compound	symmetry	theory	result
Co2VZn	I4/mmm, No. 139	PET-OMat-S (machine-learned potential)	volume 11.7 Å³/atom
Na3S2Se2V	Fmm2, No. 42	OFR2	energy of formation -1.06 eV/atom